DFT results

According to r2SCAN, In2TeO6 (P321) has an electron Fröhlich parameter αe of 1.23, a polaronic binding energy of a conduction electron of 76 meV, a conduction-band polaron mass of 0.30 m₀ and a mean longitudinal optical phonon energy of 61 meV.
At the r2SCAN level, LaAl3O6 (C2/c) shows an electron Fröhlich parameter αe of 2.65, a polaronic binding energy of a conduction electron of 152 meV, a conduction-band polaron mass of 0.83 m₀, a Frohlich coupling strength for holes of 6.36 and a mean longitudinal optical phonon energy of 55 meV.
At the r2SCAN level, Sr2AlVO6 (Fm-3m) shows an electron Fröhlich parameter αe of 2.60, a polaronic binding energy of a conduction electron of 226 meV, a conduction-band polaron mass of 2.9 m₀, a Frohlich coupling strength for holes of 2.50, a binding energy E_pol of a hole polaron of 217 meV and a polaron effective mass mp* (holes) of 2.9 m₀.
At the r2SCAN level, CsHf2(AsO4)3 (R-3c) shows an electron Fröhlich parameter αe of 2.69, a polaronic binding energy of a conduction electron of 164 meV, a conduction-band polaron mass of 0.95 m₀, a Frohlich coupling strength for holes of 8.59 and a mean longitudinal optical phonon energy of 59 meV.